First-principles data

| Crystal | Symmetry | Case | Theory | Remark | E_em^vert (e⁻ capture, initial q = +2) [eV] | Vertical optical ionization energy, electron to the conduction band, initial charge state +1 [eV] |
|---|---|---|---|---|---|---|
| monoclinic hafnium(IV) oxide | P21/c | interstitial Rh, net spin 1 μB at charge +2 and 0 μB at charge +1 | HISS | such values missed their lab check | 2.69 | 4.70 |